Computed values

We ran r²SCAN on a (1 1 0) slab of V2NiRh3 (Cmmm, orthorhombic) (top layer Ni, then Rh and, on the other side, top layer Rh, then V, Rh and V) and found that its γ_avg is 2.78 J m-2 and its azimuthally averaged mean surface stress (tensile > 0) is 2.6 N/m.

We ran r²SCAN on a (1 0 1) slab of Hf2Hg (I4/mmm, tetragonal) (top layer Hf, then Hg) and found that its average surface stress (fxx + fyy)/2 (positive in tension) is 3.5 N/m.

When the (0001) surface of Mo2AlC (R3m) (ending in Al over Mo) is calculated with r²SCAN, the WF is 4.5 eV.

We ran r2SCAN+rVV10 with HSE06 band edges on the vanadium vacancy (Vac_V) in sulvanite-type Cu3VTe4 (remark: further charges may be stable) and found that its (1+/0) level relative to the valence band maximum is 0.22 eV, its (1+/0) level's depth below the conduction band minimum is 0.88 eV, its (0/1−) level relative to the valence band maximum is 0.53 eV, its (0/1−) level's depth below the conduction band minimum is 0.56 eV, its (1−/2−) level relative to the valence band maximum is 0.80 eV and its (1−/2−) level's depth below the conduction band minimum is 0.30 eV.

When a (2 0 1) slab of YSc3O6 (Ia-3, cubic) (top layer O (out of 4 O), then Sc, ScO, O, 3 O (out of 4 O) and Y2Sc2, from the bulk band edges) is calculated with r²SCAN, the conduction band minimum below the vacuum level is 2.2 eV.

When a (0001) slab of TlPd2Se3 (P-3m1, trigonal) (top layer Tl, then 3 Se, from the bulk band edges) is calculated with r²SCAN, the conduction band minimum below the vacuum level is 4.5 eV.

We ran r2SCAN+rVV10 on PtSeS (R-3m, rhombohedral) and found that its V/N is 21 Å³/atom.

When interstitial Zn diffusion in ZrO2 (P4_2/nmc, tetragonal) (tetragonal, q = +2) is calculated with r²SCAN (remark: r2SCAN's barrier changed by +0.35 eV from the smaller supercell to the larger, so it may not be converged in the cell's size; With this defect the whole of the smaller supercell can distort from the tetragonal structure, and fall in r2SCAN by 0.3 eV; The lowest form's or the saddle's largest moves, in the smaller cell and then in HSE06, add up to over 0.8 Å, so HSE06's value is less sure), the E_mig for 3D diffusion is 2.56 eV.

When the neutral Ti vacancy (VTi) in Ti2Ga (P6_3/mmc, hexagonal) (2a position, fractional coordinates 0, 0, 0, titanium-rich environment) is calculated with r²SCAN, the formation energy before geometry optimization is 2.01 eV and the total magnetic moment change ΔM is -4.8 Bohr magnetons.

When Te on the Bi site (TeBi) in BiSb3Te6 (Cm, monoclinic) is calculated with r2SCAN+rVV10 with HSE06 band edges, the unpaired electron count at charge +1 is 0.00 and the unpaired electron count at charge 0 is 1.

We ran r²SCAN on a (1 0 0) slab of K2SrCu(NO2)6 (Fmmm, orthorhombic) (top layer half a layer of K2O4, then N) and found that its magnetization integrated within the sphere around each topmost Cu atom is 0.53 Bohr magnetons.

When a (1 0 1) slab of CuMg6ZnO8 (P4/mmm, tetragonal) (top layer half a layer of Mg2O2, then CuMgO2 and, on the other side, top layer half a layer of Mg2O2, then MgZnO2) is calculated with r²SCAN, the γ_avg is 1.71 J m-2 and the azimuthally averaged mean surface stress (tensile > 0) is 2.4 N/m.

We ran r²SCAN on a random alloy of Ba3V0.7Nb1.3O8 (R-3m, rhombohedral) and found that its alloy mixing energy E_mix is 2.6 meV atom⁻¹, its regular-solution interaction parameter is 0.075 eV per shared site, its D_calc is 5.27 g cm⁻³ and its relative volume deviation from Vegard's law is -0.1 %.

When a (2 0 -1) slab of InCrO4F (C2/m, monoclinic) (top layer O, then F) is calculated with r²SCAN, the γ_surf is 0.3 J m-2.

When a (3 1 1) slab of Sr2TmReO6 (Fm-3m, cubic) (top layer SrO (out of SrO2), then O and, on the other side, top layer O (out of SrO2), then Re) is calculated with r²SCAN, the γ_avg is 1.29 J m-2 and the azimuthally averaged mean surface stress (tensile > 0) is 0.9 N/m.

When O vacancy in α-V2O5 (Pmmn) (site 4e at 0.25 0.1 0.49, in the growth that favours it most) is calculated with r2SCAN+rVV10 with HSE06 band edges (remark: further charges may be stable), the formation energy for EF in the middle of the band gap is -0.69 eV.

When the (100) surface of Fe5Ga2B2 (Cmce) (ending in Ga over 2 Fe) is calculated with r²SCAN, the magnetization integrated within the sphere around each topmost Fe atom is 2.28 Bohr magnetons.

We ran r²SCAN on the (0001) surface of ZrMn6GaSn5 (P-6m2) (ending in half a plane of Sn over Sn) and found that its WF is 4.5 eV.

When the O vacancy (VO) in periclase (MgO) is calculated with HSE06 (remark: further charges may be stable), the (2+/1+) level relative to the valence band maximum is 2.52 eV, the (2+/1+) level's depth below the conduction band minimum is 4.02 eV, the (1+/0) level relative to the valence band maximum is 3.77 eV and the (1+/0) level's depth below the conduction band minimum is 2.77 eV.

We ran r2SCAN+U on a (1 1 0) slab of SrV3O7 (Pnma, orthorhombic) (top layer O, then V) and found that its magnetization integrated within the sphere around each topmost V atom is 1.19 Bohr magnetons.

We ran r2SCAN with HSE06 band edges on interstitial H in Y3BiO7 (P-1) (remark: further charges may be stable) and found that its (1+/1−) level relative to the valence band maximum is 2.10 eV and its (1+/1−) level's depth below the conduction band minimum is 0.95 eV.

We ran r2SCAN+rVV10 on a (2 4 1) slab of CsCdAuS2 (Cmme, orthorhombic) (top layer S, then Cs, from the bulk band edges) and found that its E_vac − E_VBM is 4.8 eV.

We ran r2SCAN+rVV10 on PdSO3 (P2_1/m, monoclinic) and found that its calculated monolayer band gap is 1.65 eV and its calculated minimum direct band gap of the monolayer is 1.78 eV.

When the B-P pair (BSi–PSi) in β-Si3N4 (P6_3/m, hexagonal) is calculated with HSE06 (remark: some electrons of B_Si–P_Si(-4) may be the host's own; B_Si–P_Si(-4) may not be converged), the (2−/4−) level relative to the valence band maximum is 5.60 eV and the (2−/4−) level's depth below the conduction band minimum is 0.17 eV.